{"formula": "cubic Sr2RuH6", "sg": "Fm-3m", "case": "+1% isotropic strain within the (001) plane", "xc": "PBEsol+DMFT", "maximum long-time d-shell magnetic moment in the paramagnetic phase [μ_B]": 0.000, "max. instantaneous d moment [μ_B]": 1.188}
{"formula": "HfTiSe2Te2", "sg": "P2/m", "xc": "PBEsol+DMFT", "maximum long-time d-shell magnetic moment in the paramagnetic phase [μ_B]": 0.098, "max. instantaneous d moment [μ_B]": 1.507, "quasiparticle mass renormalisation": 1.113}
{"formula": "tetragonal VO", "sg": "P4/nmm", "case": "shear strain of +1.5% between the [100] and [001] directions", "xc": "PBEsol+DMFT", "maximum long-time d-shell magnetic moment in the paramagnetic phase [μ_B]": 0.498, "max. instantaneous d moment [μ_B]": 1.786, "quasiparticle mass renormalisation": 1.747}
{"formula": "Hf2SnNbO8", "sg": "Cmm2", "xc": "PBEsol+DMFT", "maximum long-time d-shell magnetic moment in the paramagnetic phase [μ_B]": 0.761, "max. instantaneous d moment [μ_B]": 1.471}
{"formula": "rhombohedral TiNiSi4", "sg": "R-3m", "case": "[11-20] axis strained uniaxially by +0.75%", "xc": "PBEsol+DMFT", "maximum long-time d-shell magnetic moment in the paramagnetic phase [μ_B]": 0.127, "max. instantaneous d moment [μ_B]": 1.647, "quasiparticle mass renormalisation": 1.127}
{"formula": "tetragonal Pd3FeZn2", "sg": "P4/mmm", "xc": "PBEsol+DMFT", "maximum long-time d-shell magnetic moment in the paramagnetic phase [μ_B]": 2.829, "max. instantaneous d moment [μ_B]": 2.929}
{"formula": "tetragonal LuInV2O8", "sg": "I-4m2", "xc": "PBEsol+DMFT", "maximum long-time d-shell magnetic moment in the paramagnetic phase [μ_B]": 0.029, "max. instantaneous d moment [μ_B]": 1.477}
{"formula": "monoclinic Pb4ZnCuO6", "sg": "C2/m", "case": "at the lattice parameters of Ba4ZnCuO6", "xc": "PBEsol+DMFT", "maximum long-time d-shell magnetic moment in the paramagnetic phase [μ_B]": 0.787, "max. instantaneous d moment [μ_B]": 0.927}
{"formula": "trigonal NiAl5", "sg": "P-3m1", "xc": "PBEsol+DMFT", "maximum long-time d-shell magnetic moment in the paramagnetic phase [μ_B]": 0.037, "max. instantaneous d moment [μ_B]": 0.959, "quasiparticle mass renormalisation": 1.065}
{"formula": "tetragonal RuPt", "sg": "P4/mmm", "case": "shear strain of +5.4% between the [100] and [001] directions", "xc": "PBEsol+DMFT", "maximum long-time d-shell magnetic moment in the paramagnetic phase [μ_B]": 0.249, "max. instantaneous d moment [μ_B]": 1.619, "quasiparticle mass renormalisation": 1.204}
{"formula": "tetragonal LiBa4CuC2O10", "sg": "I-42m", "case": "[100] axis strained uniaxially by -0.75%", "xc": "PBEsol+DMFT", "maximum long-time d-shell magnetic moment in the paramagnetic phase [μ_B]": 0.005, "max. instantaneous d moment [μ_B]": 0.809}
{"formula": "tetragonal AlRh2Ni", "sg": "P4/mmm", "xc": "PBEsol+DMFT", "maximum long-time d-shell magnetic moment in the paramagnetic phase [μ_B]": 0.258, "max. instantaneous d moment [μ_B]": 1.178, "quasiparticle mass renormalisation": 1.465}
{"formula": "monoclinic VWGe4", "sg": "C2/m", "xc": "PBEsol+DMFT", "maximum long-time d-shell magnetic moment in the paramagnetic phase [μ_B]": 0.260, "max. instantaneous d moment [μ_B]": 1.877, "quasiparticle mass renormalisation": 1.185}
{"formula": "TaVSiC3", "sg": "P3m1", "xc": "PBEsol+DMFT", "maximum long-time d-shell magnetic moment in the paramagnetic phase [μ_B]": 0.187, "max. instantaneous d moment [μ_B]": 1.671, "quasiparticle mass renormalisation": 1.139}
{"formula": "trigonal CrNbWN3", "sg": "P3m1", "xc": "PBEsol+DMFT", "remark": "not the ground state", "maximum long-time d-shell magnetic moment in the paramagnetic phase [μ_B]": 1.450, "max. instantaneous d moment [μ_B]": 2.364, "quasiparticle mass renormalisation": 2.290}
{"formula": "kutnohorite CaMnC2O6", "xc": "PBEsol+DMFT", "maximum long-time d-shell magnetic moment in the paramagnetic phase [μ_B]": 4.864, "max. instantaneous d moment [μ_B]": 4.878}